DFT results

[r2SCAN+U] CaFeV(P2O7)2 [P1, #1] (remark: Some of its fitted couplings may be false, so none of these values can be relied on): mean spins with what they induce (Fe) = 5 μB, mean spins with what they induce (V) = 2 μB
[r²SCAN] LaRuSn3 [I4mm, #107]: electrons per atom (filled shells, Sn 5s) = 1.4, band centre from the Fermi level (filled shells, Sn 5s) = -7.41 eV, electrons per atom (filled shells, Sn 5p) = 2.5, band centre from the Fermi level (filled shells, Sn 5p) = -2.89 eV
[r²SCAN] Sr2Au3ZnGa4 [P-4m2, #115] (remark: metallic, and in good metals electrons carry most of the heat): bulk over shear modulus = 2.94, longitudinal sound speed = 3.52 km/s, transverse sound speed = 1.70 km/s, mean sound speed = 1.91 km/s, Debye temperature = 206 K, minimum lattice thermal conductivity = 0.51 W/(m K)
[r²SCAN] PdPtAu2 [R3m, #160]: interband ε2 (0.5 eV) = 56, interband ε2 (0.75 eV) = 44, interband ε2 (1 eV) = 33, interband ε2 (1.25 eV) = 28, interband ε2 (1.5 eV) = 26, interband ε2 (2 eV) = 20
[r2SCAN+rVV10] C16H12CdO5 [P2/c, #13]: electrons per atom (filled shells, Cd 4d) = 10, band centre from the valence band top (filled shells, Cd 4d) = -7.17 eV, electrons per atom (filled shells, H 1s) = 0.6, band centre from the valence band top (filled shells, H 1s) = -6.28 eV, electrons per atom (filled shells, C 2p) = 2.7, band centre from the valence band top (filled shells, C 2p) = -5.11 eV
[r2SCAN+rVV10] Ca2AgAuBi2 [Pm, #6]: mean Bader charge (Ca) = 1.41 e, mean Bader charge (Ag) = -0.60 e, mean Bader charge (Au) = -1.07 e, mean Bader charge (Bi) = -0.57 e
[r²SCAN] CaIrGa [Imma, #74]: reflectance (450 nm) = 46 %, reflectance (550 nm) = 50 %, reflectance (633 nm) = 53 %, reflectance (650 nm) = 55 %
[r2SCAN+rVV10] K3CeBi3Se8 [R-3m, #166]: bulk modulus = 32 GPa
[r²SCAN] La2Ni3AgSi4 [P-4m2]: elastic constant (C11) = 217 GPa, elastic constant (C12) = 58.2 GPa, elastic constant (C13) = 92.4 GPa, elastic constant (C33) = 196 GPa, elastic constant (C44) = 85.6 GPa, elastic constant (C66) = 49.3 GPa
[r²SCAN] cubic spinel zinc germanate [Fd-3m, #227]: r2SCAN gap without the coupling = 2.21 eV [measured: Zn2GeO4 (R-3): band gap 4.68 eV]
[r²SCAN] CrCoAs [P-62m]: site moments (Cr) = 3.13 μB, site moments (Co) = 1.07 μB
[r²SCAN] RhIr3Al4 [I4/mmm, #139]: shear modulus = 117 GPa, Young's modulus = 302 GPa, Poisson ratio = 0.29, density = 12.2 g/cm³, hydrostatic bulk modulus = 242 GPa, universal anisotropy index = 0.19
[r2SCAN+rVV10] CuIn4AlSe8 [P-42m]: electron mass (in the ab plane) = 0.14 m_e, electron mass (along c) = 0.20 m_e
[r2SCAN shifted to the HSE06 gap] Nb2Co2InSb [I-42d, #122]: refractive index at long wavelengths = 4.72, electronic permittivity = 22.2, refractive index at 589 nm = 7.45, birefringence at long wavelengths = 0.006, birefringence at 589 nm = 0.032, onset of direct absorption at 1 per μm = 1.15 eV
[r2SCAN+rVV10] Sr4Sn2Bi5 [P2/m, #10]: plasma frequency = 3.92 eV, rms Fermi velocity = 6.84 ×10⁵ m/s, resistivity times mean free path = 23.5 ×10⁻¹⁶ Ω m², lowest plasma frequency = 3.38 eV, highest plasma frequency = 4.43 eV, resistivity times mean free path along best axis = 21.7 ×10⁻¹⁶ Ω m²
[r²SCAN] LaY2Ni [Pnma, #62]: computed band gap = 0.00 eV
[r²SCAN] ZrMnFeP2 [I-4m2, #119]: mean Bader basin volume (Zr) = 13.2 Å³, mean Bader basin volume (Mn) = 10.4 Å³, mean Bader basin volume (Fe) = 10.7 Å³, mean Bader basin volume (P) = 15.0 Å³
[r²SCAN] Ta6FeAs2 [P-62m]: computed band gap = 0.00 eV
[r²SCAN] Ba2GdZrO6 [C2/m, #12]: volume = 15.9 Å³/atom
[r2SCAN+U] NaPuO2(CO3) [P63/mmc, #194]: largest spin moment within a sphere = 2.42 μB
[r²SCAN] Au2Zn5 [C2/c, #15]: nearest neighbours (Au–Zn) = 2.56 Å, nearest neighbours (Zn–Zn) = 2.69 Å
[r²SCAN] TiCoZnAl [F-43m, #216]: colour CIELAB (L*) = 77, colour CIELAB (a*) = 0.00, colour CIELAB (b*) = 3, colour CIELAB (C*) = 3
[r2SCAN+rVV10] W2MoSe2S4 [P3m1, #156]: energy above hull = 41 meV/atom, cohesive energy = 5.32 eV/atom, density = 7.10 g/cm³, formation energy with spin-orbit coupling = -0.804 eV/atom
[r2SCAN+U] NaFe4Mo5O20 [P-1, #2]: hole mass (along a) = 18 m_e